DFT results

Within PET-OMat-S (machine-learned potential), Mo4 Ta1 (No. 69) is found to have an atomic volume of 16 A^3/atom. Within MACE-MPA-0 (machine-learned potential), EuSrSeTe (R3m) (-1.5% uniaxial strain along [0001]) is found to have an atomic volume of 33 A^3/atom. Within DFT-PBEsol, Ag1 Cu1 Ru1 (No. 156) is found to have an atomic volume of 14 A^3/atom. Within PET-MAD-S 1.6 (machine-learned potential), Mg4As2O9 (P-3c1) is found to have an atomic volume of 10 A^3/atom. Al2 Lu1 O6 Y1 (No. 156) was studied in DFT-PBEsol, where its atomic volume equals 12 A^3/atom. Within PET-OMat-S (machine-learned potential), Sn3Ge7 (R3m) (+1.5% biaxial strain in the (0001) plane) is found to have an atomic volume of 28 A^3/atom. Within DFT-PBEsol, ordered Ge$_{0.75}$Si$_{0.25}$ (No. 156) (+2.4% strain applied along the [11$\bar{2}$0] axis) is found to have an atomic volume of 22 A^3/atom. Within DFT-PBEsol, Hg1 Te5 (No. 53) is found to have an atomic volume of 31 A^3/atom.